Formula	Symmetry	System	Method	Remark	Result
Hf₆C₅O	C2/m	(001)-oriented surface, outermost layer half a plane of C₂O, subsurface 3 Hf	r2SCAN meta-GGA	-	tensile surface stress averaged over directions -1.1 N/m
HoTaO4	C2/c	O vacancy, site 8f at 0.24 0.47 0.21	r2SCAN with HSE06 band edges	4f levels left out	transition level above valence band (+2/+1) 3.49 eV; transition level below conduction band (+2/+1) 2.23 eV; transition level above valence band (+1/0) 3.85 eV; transition level below conduction band (+1/0) 1.87 eV; transition level above valence band (0/-1) 5.11 eV; transition level below conduction band (0/-1) 0.61 eV